CH3OH(ads) → CH3O(ads) + H(ads) on Ru(0001) at an O precoverage of 5.9 nm⁻², slab cell with a surface area of 1.02 nm²
functional: harmonic transition-state theory on r²SCAN+rVV10//rev-vdW-DF2
remark: the same calculation in rev-vdW-DF2 missed its lab check on clean surfaces' barriers; any barrier to entering the layer is left out
log10 of the probability of reaction per impinging gas molecule at 300 °C, provided the layer does not block it: -1.6